DFT results

According to r²SCAN+rVV10, FeGa2O4 in I41/amd has a magnetic moment of 0.00 Bohr magnetons per atom.
According to DFT (r2SCAN), monoclinic FeGe<sub>4</sub>Mn<sub>3</sub>U<sub>2</sub> in No. 5 has a magnetic moment of 0.00 Bohr magnetons per atom.
At the DFT (r2SCAN) level, monoclinic As<sub>3</sub>Co<sub>2</sub>IrS<sub>3</sub> in No. 4 shows a magnetic moment of 0.00 Bohr magnetons per atom.
According to DFT (r2SCAN), orthorhombic Mg<sub>3</sub>O<sub>4</sub>V in No. 65 has a magnetic moment of 0.00 Bohr magnetons per atom.
According to DFT (r2SCAN), LiInSnF6 in R3 has a magnetic moment of 0.00 Bohr magnetons per atom.
At the DFT (r2SCAN) level, cubic NbOsSb in No. 216 shows a magnetic moment of 0.00 Bohr magnetons per atom.
According to DFT (r2SCAN), Mn3NiZnGa in Amm2 has a magnetic moment of 2.02 Bohr magnetons per atom.
According to DFT (r2SCAN), CrFeAs in F-43m has a magnetic moment of 0.34 Bohr magnetons per atom.
According to r²SCAN+rVV10, orthorhombic Cl<sub>4</sub>N<sub>2</sub>ZnZr<sub>2</sub> in No. 25 has a magnetic moment of 0.00 Bohr magnetons per atom.
At the DFT (r2SCAN) level, scheelite-type CaO<sub>4</sub>Se shows a magnetic moment of 0.00 Bohr magnetons per atom.
At the DFT (r2SCAN) level, tetragonal LaMnSb<sub>2</sub> in No. 129 (remark: the magnetic order is undecided) shows a magnetic moment of 0.00 Bohr magnetons per atom.
At the r²SCAN+rVV10 level, double perovskite Bi<sub>2</sub>CrFeO<sub>6</sub> shows a magnetic moment of 0.20 Bohr magnetons per atom.
According to DFT (r2SCAN), Ca4U2O9 in P3c1 has a magnetic moment of 0.00 Bohr magnetons per atom.
According to DFT (r2SCAN), orthorhombic BaI<sub>2</sub>OSr in No. 46 has a magnetic moment of 0.00 Bohr magnetons per atom.
According to hybrid DFT (HSE06), cubic Li<sub>3</sub>SbSe<sub>4</sub> in No. 215 has a magnetic moment of 0.00 Bohr magnetons per atom.
According to DFT (r2SCAN), Cs2KOsO6 in P1 (remark: the magnetic order is undecided) has a magnetic moment of 0.10 Bohr magnetons per atom.